DFT results

When a loss peak (mostly the antisymmetric C-H stretch of CH3 bonded to O) in the infrared difference spectrum (after less before, reacting groups only, field normal to the surface, 20 cm-1 line width) of the step O-H* + O-Hf(OMe)3* → (O)2Hf(OMe)2* + MeOH (earlier: Hf(OMe)4 monomer binds at O-H and loses OMe as MeOH) on amorphous SiO2 slab bearing 4.1 OH per square nanometer of surface (slab model with a cell area of 1.5 nm²) is calculated with r2SCAN+rVV10 (remark: not checked against measurements; one small patch, and a learned potential made the glass; the product may have lower forms), the infrared intensity lost (per cell, as that of one line of the same height) is 19 km/mol.